At the r2SCAN level, TiMnCo4Ge2 [I41/amd] shows a net spin moment of 0.88 Bohr magnetons per atom. In experiments on Co2Mn0.5Ti0.5Ge (alloy, Fm-3m), the saturation moment per atom is 0.85 μB (low temperature compared to Tc, SQUID magnetometry).